Computed values

Q: What does r2SCAN meta-GGA give for Ru-site Cu at the [1-10] symmetric tilt Σ3 (111) grain boundary in CsCl-type RuAl (X_Ru substitutional at the GB, distance to GB plane 2.6 Å, one X atom per 0.62 nm²) (remark: not checked against measurements)?
A: The segregation energy from a substitutional site in bulk RuAl (negative if bound) is 0.20 eV.